Compound & Symmetry & Theory & Result \\
\hline
1T-PtS$_2$ & P-3m1 & r2SCAN+rVV10 & electron effective mass m$_n$* (density of states) 1.2 mₑ; conduction-band effective DOS at 300 K 3.2e+19 cm⁻³; energy of the next conduction band above the lowest one 0.88 eV; m$_h$* 0.78 mₑ; hole density-of-states effective mass 3.3 mₑ; valence band effective density of states N$_v$ at 300 K 1.5e+20 cm⁻³ \\
Y$_2$Au$_7$Al$_{12}$ & P-3 & r²SCAN & Y 4d orbital occupancy per atom 2.1; yttrium 4d band centre (filled states only, Fermi level at zero) -2.71 eV; Au 5d orbital occupancy per atom 9.5; gold 5d band centre (filled states only, Fermi level at zero) -6.12 eV; Al 3p orbital occupancy per atom 2.3; aluminum 3p band centre (filled states only, Fermi level at zero) -4.00 eV \\
Ti3Al & Pm-3n & r²SCAN & σ$_{abs}$/V for a small spherical nanoparticle in water at λ = 400–700 nm 17 μm²/μm³; σ$_{abs}$/V for a small spherical nanoparticle in water at λ = 700–1350 nm 4.1 μm²/μm³ \\
FeRh6Ir5 & Immm & r²SCAN & N_3d(E$_F$) of Fe in states/(eV·Fe atom) 0.61; N_4d(E$_F$) of Rh in states/(eV·Rh atom) 0.92; N_5d(E$_F$) of Ir in states/(eV·Ir atom) 1.04 \\
CsFe2PdBr8 & P1 & r2SCAN+U+rVV10 shifted to the HSE06 gap & calculated absorption onset relative to the band gap 0.03 eV; lowest photon energy with direct absorption coefficient α$_{dir}$ ≥ 10 μm⁻¹ 1.79 eV; 589 nm absorption coefficient due to k-conserving transitions 13 per μm; ideal solar cell efficiency for a 0.5 μm thick absorber with direct absorption only 30.2 % \\
Rb$_3$Tl$_3$PbCl$_8$ & R-3m & r2SCAN+rVV10 & mean Bader effective charge Q$_B$ of Rb 0.86 e; mean Bader effective charge Q$_B$ of Tl 0.74 e; mean Bader effective charge Q$_B$ of Pb 1.31 e; mean Bader effective charge Q$_B$ of Cl -0.76 e \\
Pb$_2$CdNpO$_6$ & P2$_1$/c & r2SCAN+U & magnetic moment 0.00 Bohr magnetons per atom \\
TiVWMo$_3$ & P2$_1$/m & r²SCAN & V quadrupolar coupling magnitude 0.508 MHz; highest V NQR frequency 0.109 MHz; main component V$_{zz}$ of the EFG tensor at W 7.32 ×10²¹ V/m²; EFG asymmetry parameter η at the W site 0.49 \\